Calculated properties

HSE06 hybrid DFT gives the (010) surface of BiTlRbCs (Imm2, orthorhombic) (9.4 Å slab) (remark: doubtful: it includes the strain energy of another functional's geometry) an E_surf of 0.19 J m-2.
vdW-DF2 predicts that the (100) surface of ZrPdSn (Pnma) (13.0 Å film) (remark: doubtful: it includes the strain energy of another functional's geometry) has an E_surf of 1.24 J m-2.
HSE06 hybrid DFT predicts that the (010) surface of Zn3Mg2SSe4 (Cm, monoclinic) (8.1 Å slab) has an E_surf of 0.42 J m-2.
MACE-MPA-0 (machine-learned potential) gives the (10-10) surface of V2Nb4C3 (P31m, trigonal) (9.1 Å slab) an E_surf of 2.76 J m-2.
r2SCAN+D3(BJ)-ATM gives the (11-20) surface of NbLa6O12 (R-3, rhombohedral) (10.2 Å slab) an E_surf of 1.09 J m-2.
HSE06 hybrid DFT gives the (110) surface of OsAl (Pm-3m) (10.6 Å film) (remark: doubtful: it includes the strain energy of another functional's geometry) an E_surf of 2.71 J m-2.
r2SCAN+D3(BJ)-ATM gives the (11-20) surface of Cd2Th (P6/mmm, hexagonal) (5.0 Å slab) an E_surf of 1.13 J m-2.
PET-OMat-S (machine-learned potential) predicts that the (11-20) surface of Al2CuNi2 (R3m, rhombohedral) (6.7 Å slab) has an E_surf of 1.54 J m-2.
r2SCAN meta-GGA predicts that the (100) surface of NiCs2H4 (I4/mmm, tetragonal) (12.2 Å slab) has an E_surf of 0.20 J m-2.
DFT (PBEsol) predicts that the (010) surface of VRbCl6 (C2/m, monoclinic) (6.9 Å slab) has an E_surf of 0.04 J m-2.
HSE06 hybrid DFT gives the (110) surface of Mo3Cr4 (I4/mmm) (10.5 Å film) (remark: doubtful: it includes the strain energy of another functional's geometry) an E_surf of 3.27 J m-2.
HSE12+SOC gives the (11-20) surface of InSc4GeC2 (P-6m2, hexagonal) (6.6 Å slab) (remark: doubtful: it includes the strain energy of another functional's geometry) an E_surf of 1.49 J m-2.